DFT results

* amorphous Ta<sub>2</sub>O<sub>5</sub> film surface with an areal OH density of 4.7/nm², inhibitor layer of acetic acid (bound by AcOH + OH* → C2H3O2* + H2O), supercell area 1.27 nm², surface density 0.8 molecules per nm²: r2SCAN+rVV10 (remark: one patch of a glass that a learned potential made; the slab has a lower form) average length of the O–Ta bonds anchoring the molecules to the surface 2.05 Å, mean net Bader charge of the largest adsorbed fragment per molecule -0.70 e, change in the surface-normal dipole moment per cell compared with the uninhibited surface, positive if its positive end is on the vacuum side -0.37 e Å